Compound	Space group	Functional	Result
Tl3Bi3USe8	R-3m	r2SCAN+rVV10	shortest U–Se distance 2.86 angstrom; shortest Bi–Se distance 2.94 angstrom; shortest Tl–Se distance 3.24 angstrom
BaCo2Ge2	Fddd	r2SCAN	shortest Co–Ge distance 2.34 angstrom; shortest Ba–Ge distance 3.39 angstrom
C22H28Br2N4O2PdS2	P-1	r2SCAN+rVV10	shortest Pd–S distance 2.32 angstrom; shortest H–Br distance 2.34 angstrom
ordered Y3CTe1.5Se0.5	C2/m	r2SCAN	shortest Y–C distance 2.44 angstrom; shortest Y–Se distance 2.86 angstrom; shortest Y–Te distance 2.99 angstrom